Hg2Cd2TeS3 [C2, monoclinic]
functional: r2SCAN+rVV10
density: 6.43 g/cm³
energy above competing phases: 62 meV/atom
cohesive energy: 2.42 eV/atom

Ag2HgSiTe4 [I-4, tetragonal]
functional: DFT-HSE06
theoretical band gap: 1.12 eV

Mg4HgS5 [R3m, rhombohedral], (11-20) face
functional: DFT-r2SCAN
ionization energy: 6.01 eV

MnCoGa [P3m1, trigonal]
functional: DFT-r2SCAN
remark: the magnetic order is undecided
net moment: 0.35 μB/atom